First-principles data

| formula | space group | case | functional | calculated band gap [eV] | measured |
|---|---|---|---|---|---|
| Cu2Rb2STe | Amm2 | uniaxial [010] strain of +3%, laterally clamped | vdW-DF2 | 1.5 | - |
| GeO2 | Pnma | - | HSE06 | 4.5 | GeO2 (rutile, P42/mnm): band gap = 4.68 eV |
| TiRuAl3 | P3m1 | - | r²SCAN+rVV10 | 0.0 | - |
| Ni3Sr2 | P-3m1 | - | PBEsol+SOC | 0.0 | - |
| Hg4CdSTe4 | Imm2 | - | PBEsol+D3(BJ) | 0.0 | - |
| Hg7Se6Te | R3m | at 1 GPa | HSE06 | 0.0 | - |
| GeSi5 | C222 | (001) biaxial strain, ε = +3% | SG4 | 0.0 | - |
| WKCsBr6 | F-43m | - | r²SCAN | 0.0 | - |